First-principles data

amorphous InGaO_x (In/Ga = 3/1), In atom (with a share of the trapped electrons; neighbours O at 2.08, 2.08 and 2.31 Å; nearest metal In at 2.66 Å; 3.72 Å from the defect) at interstitial H (charge -1; as a hydroxyl; nearest metals In at 2.5 Å, In at 2.5 Å, In at 2.8 Å, In at 3.0 Å and In at 3.3 Å) by DFT-r2SCAN (remark: not checked against measurements; a learned potential made the glass; it may ionize in a larger cell; metals trap two of the electrons, and in HSE06 such forms are almost never as stable as charge +1; includes a lasting rearrangement of the glass; without the cell's charged background, about 0.2 eV higher per unit of positive charge; with the core hole its sign may differ) -> initial-state In 1s core-level binding energy shift relative to the In average in the defect-free film 0.30 eV, initial-state ΔBE(In 1s) vs. the same atom without the defect 0.08 eV
HF2⁻-induced splitting of SiF3-OSiH3 (SiO2 model cluster) at its Si–O bond under aqueous conditions, 1 extra explicit H2O, etchant concentration 1 mol/L, stepwise via adduct by r2SCAN-D4/SMD//B3LYP-D4 (remark: this method missed its lab check; no saddle was found, so a constrained structure stands in for it; with so few waters the separated reactants lie too high, so the etchant seems too reactive) -> Gibbs free energy of the first transition state (Si-F bond formation and H transfer) relative to the separated reactants at 25 °C 24.3 kJ mol⁻¹